DFT results

When the Co2CrGe(110) surface (Fm-3m) (film thickness 6.0 Å) is calculated with PBEsol, the E_surf is 2.17 J/m^2.

We ran r2SCAN on a Pb_Sn center (9-fold site) in Sn4Rh6La (P-6m2) (sublattice concentration 1/12) and found that its cell length a is 7.599 Å, its cell length c is 4.085 Å, its average distance from the impurity site to the 9 nearest atoms is 2.709 Å and its relative change in volume per atom is 0.657 %.

When the Nb2HfP(010) surface (Cmcm) (film thickness 9.8 Å) is calculated with PBEsol, the average DOS within approximately ±0.2 eV of the Fermi level is 0.834 states/eV per atom.

We ran HSE06 on a (110)-oriented slab of ZnCuTi4 (roughly 10 Å in thickness, outermost Cu sites occupied by Au) and found that its calculated band gap is 0.00 eV.

We ran PBEsol on a Sr_Ca center in CaBa3 (C2/m) (sublattice concentration 1/8) and found that its substitution energy is -0.07 eV.

We ran PBEsol on the Au2Ca2Ba(100) surface (I4/mmm) (film thickness 7.2 Å) and found that its E_surf is 0.55 J/m^2.

When the (11-20) surface of KClF2 (R-3m) (8.6 Å film) is calculated with HSEsol, the calculated minimum direct band gap is 5.269 eV.

We ran HSE06 on the SnGaAg2Ba(100) surface (P4/nmm) (film thickness 9.5 Å) and found that its average DOS within approximately ±0.2 eV of the Fermi level is 0.419 states/eV per atom.